First-principles data

Calculations on the reaction Si-H + HF → Si-F + H2 of one molecule with one Si-H bond in hydrogenated silicon nitride glass (SiN:H, H atomic fraction 20%) represented by Si$_{44}$N$_{62}$H$_{26}$ (at one 1.49 Å bond picked as typical, with the attacked Si bonded to 1 H and 3 N, and the leaving H to 1 Si, in the product) with r²SCAN+rVV10 (remark: the glass is a bond-switching model) yield a separation between the Si under attack and the incoming molecule's F of 1.63 angstrom.